Within mBEEF, a 2D sheet of S1 Se1 Sn1 in C2/c, monoclinic (thickness 1 layer) is found to have a valence band maximum below the vacuum level of 6.82 eV.
Substitutional niobium on the tin site in calcium tin oxide in R3̄, rhombohedral (on 1 of 8 sublattice sites) was studied in mBEEF, where its total spin magnetic moment of the cell equals 1 Bohr magnetons and its highest spin magnetic moment among all atomic sites equals 0.689 Bohr magnetons.
Substitutional iron on the copper site (site 1 of 6) in Co2 Cu3 Ni1 in P3m1, trigonal (x_Fe = 5.56%) was studied in DFT-PBEsol, where its DOS within ~0.4 eV of E_F equals 0.892 states/eV per atom and its highest spin magnetic moment among all atomic sites equals 2.663 Bohr magnetons.
Within DFT-r2SCAN, Ca substituting for Mg (next to 1 Al, 3 Mg and 12 Zn) in Mg3Zn8Al in R3m (8.33% Ca) is found to have an a-axis length of 5.163 angstrom, a c-axis lattice parameter of 25.03 angstrom, a mean distance between the dopant and its 16 nearest neighbours of 3.112 angstrom and a change in average atomic volume of 1.384 %.